| crystal | case | theory | remark | Ga 1s XPS binding energy shift (initial-state approximation) referenced to the mean of all Ga sites in the defect-free film [eV] | initial-state gallium 1s core-electron binding energy minus that of the same atom without the defect [eV] |
|---|---|---|---|---|---|
| low-density amorphous structure of InGaZnO4 at 5.53 grams per cubic centimetre | Ga atom (bonded to 4 O; 3.26 Å from the defect) at an O vacancy (charge +2; the missing O was bonded to 1 In and 3 Zn; nearest metals Zn at 2.1 Å, In at 2.2 Å, Zn at 2.7 Å, Zn at 2.8 Å and Ga at 3.3 Å) | r2SCAN | not checked against measurements; a learned potential made the glass; without the cell's charged background, about 0.2 eV higher per unit of positive charge; with the core hole its sign may differ | 0.24 | 0.23 |